DFT results

DFT-r2SCAN run on non-crystalline In-Ga oxide of metal composition In:Ga = 2:1, In atom (bonded to 6 O; 3.58 Å from the defect) at interstitial H (charge -1; as H on metal; nearest metals In at 2.0 Å, In at 2.0 Å, Ga at 3.0 Å, Ga at 3.2 Å and In at 3.5 Å) (remark: such values missed their lab check, which had only other elements; a learned potential made the glass; usually not the lowest form at this charge; includes a lasting rearrangement of the glass) finished: quadrupole coupling C_Q of ¹¹⁵In = 166 MHz, field-gradient asymmetry η = 0.29
LAK on r²SCAN geometries run on non-crystalline In-Zn oxide of metal composition In:Zn = 5:1, In atom (bonded to 4 O at 2.00 to 2.13 Å), defect-free, melt-quenched sample 4 (remark: such values missed their lab check, which had only other elements; a learned potential made the glass; the sign means little, as η is near 1) finished: quadrupole coupling C_Q of ¹¹⁵In = -201 MHz
DFT-r2SCAN run on non-crystalline In-Ga oxide of metal composition In:Ga = 3:1, In atom (bonded to 5 O; to 6 O without the defect; 2.37 Å from the defect) at an O vacancy (charge 0; the missing O was bonded to 3 In and 1 Ga; nearest metals In at 1.5 Å, In at 2.4 Å, Ga at 2.5 Å, In at 2.6 Å and In at 2.8 Å) (remark: such values missed their lab check, which had only other elements; a learned potential made the glass; it may ionize in a larger cell; includes a lasting rearrangement of the glass) finished: quadrupole coupling C_Q of ¹¹⁵In = 212 MHz, field-gradient asymmetry η = 0.55
DFT-r2SCAN run on amorphous In2O3, In atom (bonded to 6 O; 2.65 Å from the defect) at an O vacancy (charge +2; the missing O was bonded to 4 In; nearest metals In at 2.2 Å, In at 2.6 Å, In at 2.7 Å, In at 2.8 Å and In at 3.6 Å) (remark: such values missed their lab check, which had only other elements; a learned potential made the glass; includes a lasting rearrangement of the glass) finished: quadrupole coupling C_Q of ¹¹⁵In = 177 MHz, field-gradient asymmetry η = 0.65
DFT-r2SCAN run on a-InGaZnO (In:Ga:Zn = 3:2:1), In atom (bonded to 5 O; 3.82 Å from the defect) at an O vacancy holding one H (charge +1; as H on metal; the missing O was bonded to 2 In and 1 Ga; nearest metals Ga at 1.8 Å, In at 2.2 Å, In at 2.3 Å, In at 3.6 Å and Ga at 3.7 Å) (remark: such values missed their lab check, which had only other elements; a learned potential made the glass) finished: quadrupole coupling C_Q of ¹¹⁵In = 256 MHz, field-gradient asymmetry η = 0.47
HSE06 on r²SCAN geometries run on a-InGaZnO (In:Ga:Zn = 3:1:1), In atom (bonded to 5 O; 3.15 Å from the defect) at interstitial H (charge -1; as a hydroxyl; nearest metals Zn at 2.5 Å, Ga at 2.7 Å, In at 2.7 Å, Zn at 2.7 Å and In at 2.9 Å) (remark: such values missed their lab check, which had only other elements; a learned potential made the glass; it may ionize in a larger cell; metals trap two of the electrons, and in HSE06 such forms are almost never as stable as charge +1) finished: quadrupole coupling C_Q of ¹¹⁵In = 286 MHz